CaB2C2 [I4/mcm] / GW (G0W0@HSE06) / calculated band gap 1.3 eV
SrTiP2O8 [C2/c], Cl substituting for O (site 4 of 4), 3.12% Cl / EV93 / calculated widest gap near the Fermi level 2.672 eV / calculated gap between filled and empty levels 0.000 eV [experiment: undoped SrTiP2O8 (phase not stated): optical gap 3.6 eV (UV absorption edge, UV-Vis absorption)]
Pt₃Sn [P6₃/mmc, hexagonal], (101̄0) face, 9.8 Å thick layer / r²SCAN / mean distance to the nearest neighbour 2.766 Å / distance between the film's outermost nuclei 8.165 Å / shortest distance between two atoms 2.716 Å
Ca₂PN₃ [Cmce, orthorhombic], (001) face, 11.2 Å thick layer / HISS / electron affinity 1.2 eV
Ag₅CuSn₂ [Fmm2, orthorhombic], neutral silver vacancy (site 2 of 5), 32-atom simulation cell / HISS / density of states within about 0.4 eV of the Fermi level 0.241 states/eV per atom
Hg₂SnSiAs₄ [I4̄, tetragonal], thallium-for-mercury substitution (site 2 of 2), 1-in-8 replacement / r²SCAN / substitution energy 0.4 eV
delta-MoN [P6₃mc, hexagonal] / optB88-vdW / density of states within about 0.4 eV of the Fermi level 0.385 states/eV per atom
PtCu3 [Pm-3m], Li substituting for Cu, 1 in 24 / r2SCAN+rVV10 / density of states within about 0.4 eV of the Fermi level 0.442 states/eV per atom
zinc-blende LiBr, tellurium-for-bromine substitution, 1-in-27 replacement / r2SCAN+D3(BJ)-ATM / net spin moment of the cell 1 μB / largest spin moment on one atom 0.486 μB
Mg₃Cd₂ZnS₆ [P3m1, trigonal], gallium-for-zinc substitution, 1-in-4 replacement / HSE06 / calculated gap between filled and empty levels 0.000 eV
Ba5Se4Te [Immm] / PBEsol / bulk modulus 38 GPa
MnAl2 [Cmcm], Pb substituting for Al (next to 6 Al and 6 Mn), 1 in 24 / r2SCAN+rVV10 (remark: not the ground state) / density of states within about 0.4 eV of the Fermi level 0.453 states/eV per atom / spin polarisation near the Fermi level -24.79 % / net spin moment of the cell 29.33 μB / largest spin moment on one atom 2.921 μB
TiNi₂Cu [P4/mmm, tetragonal] / HSE12 / calculated band gap 0.0 eV
Cd₅HgS₂Te₄ [P3m1, trigonal], arsenic-for-tellurium substitution (site 4 of 4), 1-in-12 replacement / SevenNet-l3i5 (machine-learned potential) / substitution energy 0.8 eV
ZrAu₂Ga [Fm3̄m, cubic], (110) face, 9.3 Å thick layer / PBEsol / work function 4.7 eV
LiSr₂Fe₂N₃ [C2/c, monoclinic], indium-for-iron substitution, 1-in-8 replacement / PET-OMat-S (machine-learned potential) / substitution energy 2.3 eV
Nb₂Ge [I4/mcm, tetragonal], zirconium-for-niobium substitution, 1-in-16 replacement / r²SCAN / density of states within about 0.4 eV of the Fermi level 0.662 states/eV per atom
Ga₇AlAsSb₇ [R3m, rhombohedral], neutral aluminum antisite on the gallium site (site 2 of 7), 48 atoms per supercell, pure elements as reference / r²SCAN / formation energy 0.0 eV
YLuGe2O7 [C2] / PBEsol / bulk modulus 130 GPa
Fr₂ZnTe₂ [C2/c, monoclinic], neutral hydrogen at an interstitial site, 30-atom simulation cell / HLE16 / net spin moment of the cell 1 μB
Sc₃InAl₄N₈ [Pm, monoclinic], oxygen-for-nitrogen substitution (site 3 of 8), 6.25% O doping / r²SCAN / lattice constant a 7.814 Å / lattice constant b 3.283 Å / lattice constant c 7.821 Å / mean distance from the doped site to its 4 nearest neighbours 2.094 Å / change in volume per atom 0.591 %
Ru₄RhAl₅ [P4/mmm, tetragonal] / LDA / calculated band gap 0.0 eV
AgAuAs₂O₄ [Pm, monoclinic] / rev-vdW-DF2 / formation energy -0.7 eV/atom
SnSi₃C₂Ge₂ [P3m1, trigonal] / PBEsol / density of states within about 0.4 eV of the Fermi level 0.129 states/eV per atom